DFT results

non-crystalline InGaZnO4 formed by cooling at 3 kelvin per picosecond, O atom (neighbours Zn at 1.97 Å (which has 4 O), Zn at 1.98 Å (4 O), In at 2.22 Å (6 O), In at 2.35 Å (5 O); 2.48 Å from the defect) at an O vacancy holding one H (charge +1; as H on metal; the missing O was bonded to 2 In and 1 Zn; nearest metals Zn at 2.1 Å, In at 2.1 Å, In at 2.1 Å, Ga at 3.0 Å and Zn at 3.5 Å) / r2SCAN (remark: not checked against measurements; a learned potential made the glass; without the cell's charged background, about 0.2 eV higher per unit of positive charge; with the core hole its sign may differ) / initial-state oxygen 1s core-electron binding energy minus its mean value in the film without defects: 0.27 eV / initial-state O 1s core-level shift (CLS) from the same atom's binding energy in the pristine structure: 0.57 eV